First-principles data

| Compound | Space group | Method | Heat of formation [eV atom⁻¹] |
|---|---|---|---|
| ytterbium copper silicide Yb₃Cu₄Si₄ | Immm, #71 | r²SCAN | -0.54 |
| Fr2LiAs | Cmcm | r²SCAN+rVV10 | -0.54 |
| Sr5Pd2Au | I4/mcm | r²SCAN | -0.55 |
| KAuTe | Pmma | r²SCAN+rVV10 | -0.72 |
| cesium silver zirconium telluride Cs₂Ag₂ZrTe₄ | C222, #21 | r²SCAN+rVV10 | -0.94 |
| Ru4Al13 | C2/m | r²SCAN | -0.57 |
| SrCaFeSnO₆ | F4̄3m, #216 | r²SCAN+U | -2.29 |
| rubidium plutonium bromide RbPuBr₆ | C2/m, #12 | r²SCAN+rVV10 | -1.45 |
| BaIr₂PdGa₄ intermetallic | R3̄m, #166 | r²SCAN | -0.56 |
| NaTlPuF6 | P-31c | r²SCAN+U | -3.22 |
| Sr2MnCmO6 | P21/c | r²SCAN+U | -2.80 |
| cesium potassium neptunium oxide Cs₂KNpO₄ | P2/m, #10 | r²SCAN | -2.39 |
| BaCo₂Ga₃ intermetallic | Cmcm, #63 | r²SCAN | -0.31 |
| sodium uranium sulfide Na₃US₄ | P2/c, #13 | r²SCAN | -1.60 |
| ZrNb3In2C2 | P3m1 | r²SCAN | -0.60 |
| CeSCl | Pbca, #61 | r²SCAN+rVV10 | -2.55 |
| lanthanum iron carbide La₂FeC₄ | Ibam, #72 | r²SCAN | -0.22 |
| Y₂PdIn₃ intermetallic | Pmm2, #25 | r²SCAN | -0.69 |
| Ca₄AsCl₅ | C2/m, #12 | r²SCAN+rVV10 | -2.47 |
| yttrium gold carbide Y₆AuC₃ | P2₁/m, #11 | r²SCAN | -0.49 |
| CaBi2IrO8 | Cmmm | r²SCAN | -1.29 |
| Nb2RhIr9 | P4/mmm | r²SCAN | -0.42 |
| TiNb₂Al intermetallic | P4/mmm, #123 | r²SCAN | -0.24 |
| rubidium manganese bromide Rb₂Mn₃Br₈ | R3̄m, #166 | r²SCAN+U+rVV10 | -1.46 |